First-principles data

MgAu2SnS4 in P-42m; DFT-HSE06; calculated band-gap energy: 0.67 eV
ZrTiPd2Si2 in R3m, +0.8% biaxial strain in the (11-20) plane; DFT-HSE06; calculated band-gap energy: 1.00 eV
MnBSi in P2_1/m; PBEsol+SOC; calculated band-gap energy: 0.00 eV
Pb4Cd2TeSSe4 in C2; M06-SX; calculated band-gap energy: 0.92 eV